crystal & symmetry & functional & average volume per atom [Å³/atom] \\
\hline
Ba2SnOS3 & Immm, #71 & optB88-vdW & 25.1 \\
Ti2ZrAl5 & I4/mmm, #139 & r2SCAN & 16.6 \\
VNbC2 & Pmm2, #25 & HSE06 & 10.2 \\
AgCu2SbTe4 & I-42m, #121 & rev-vdW-DF2 & 30.8 \\
TlNbOBr4 & C2 & rev-vdW-DF2 & 27.5 \\
CsRbSe & F-43m & LDA & 42.3 \\
ordered Cd0.25Zn0.75Te & P-43m, #215 & mBEEF & 30.5 \\
SnHg4Se5 & I-4, #82 & MACE-MPA-0 (machine-learned potential) & 32.8 \\